Computed values

According to HSE06, Cu2SiS3 (space group Imm2) (-2.25% biaxial strain parallel to (010)) has a longest center-to-vertex distance in the Si coordination polyhedron of 2.231 Å and a lattice strain Δd/d_0 of the (010) planes of 1.672 %.

According to r2SCAN, Ga4SiO8 (space group C2/m) (+4.5% biaxial strain parallel to (001)) has a longest center-to-vertex distance in the Si coordination polyhedron of 1.929 Å and a lattice strain Δd/d_0 of the (001) planes of -2.826 %.